{"formula": "Ag₈InGa₂", "sg": "#8", "xc": "MACE-MPA-0 (machine-learned potential)", "polycrystalline transverse sound velocity [km s⁻¹]": 1.303, "θD^el [K]": 167.2}
{"formula": "Mg₃CdHgSeTe₄", "sg": "#8", "xc": "MACE-MPA-0+D3(BJ) (machine-learned potential)", "polycrystalline transverse sound velocity [km s⁻¹]": 1.587, "θD^el [K]": 166.3}
{"formula": "Fr₃KBr₃Cl", "sg": "#38", "xc": "PET-MAD-S 1.6+D3(BJ) (machine-learned potential)", "remark": "doubtful: it relaxed to a cell whose proportions differ from the given one's by over 8%", "polycrystalline transverse sound velocity [km s⁻¹]": 0.896, "θD^el [K]": 84.41}
{"formula": "Cu₂Ag₄Au₂Al", "sg": "#8", "xc": "EAM (force field)", "polycrystalline transverse sound velocity [km s⁻¹]": 1.828, "θD^el [K]": 244.1}